{"compound": "homogeneous gas-phase silylation step SiHCl3 + Si2H6 → SiH3SiCl3 + SiH4", "method": "transition-state theory with Eckart tunneling on CCSD(T)//ωB97X-D3(BJ)", "remark": "not checked against measurements", "log10 rate constant (cm3 molecule-1 s-1, 100 °C, high-P limit)": -53.1, "log10 rate constant (cm3 molecule-1 s-1, 200 °C, high-P limit)": -45.0, "log10 rate constant (cm3 molecule-1 s-1, 300 °C, high-P limit)": -39.7, "log10 rate constant (cm3 molecule-1 s-1, 400 °C, high-P limit)": -35.9}
{"compound": "the gas-phase silylation SnCl4 + SiHCl3 → Sn(SiCl3)Cl3 + HCl", "method": "transition-state theory with Eckart tunneling on PW6B95-D3(BJ)//ωB97X-D3(BJ)", "remark": "not checked against measurements", "log10 rate constant (cm3 molecule-1 s-1, 100 °C, high-P limit)": -43.2, "log10 rate constant (cm3 molecule-1 s-1, 200 °C, high-P limit)": -37.2, "log10 rate constant (cm3 molecule-1 s-1, 300 °C, high-P limit)": -33.2, "log10 rate constant (cm3 molecule-1 s-1, 400 °C, high-P limit)": -30.4}